{"formula": "amorphous SiO2 surface model (OH coverage = 4.1 nm⁻²)", "case": "band of the Si-O stretch of O bonded to Hf and Si (mixed with the antisymmetric Hf-O stretch of O bonded to Hf and Si; the lower in wavenumber of 2 such; one mode per cell) at the reacting site after the step (O)2HfCl2* + H2O → (O)2HfCl(OH)* + HCl (earlier: HfCl4 binds at O-H and loses Cl as HCl, then the grafted group loses Cl as HCl to another O-H), in-plane cell area of 1.5 nm²", "xc": "r2SCAN+rVV10", "remark": "one small patch, and a learned potential made the glass; the product may have lower forms", "average length of the stretching bonds [Å]": 1.598, "interatomic force constant along the bond axis, from the Cartesian Hessian [eV/Å²]": 28.1, "proportion of the band due to the named motion [%]": 53}